Formula	Space group	System	observed	Method	Computed E_gap [eV]
tungstenite (S₂W)	P6₃/mmc	-	band gap = 1.35 eV (2H, bulk)	r2SCANh	1.55
Pb4SSe3	P4/mmm	-4.5% uniaxial strain along [001]	-	DFT-HSE06	0.30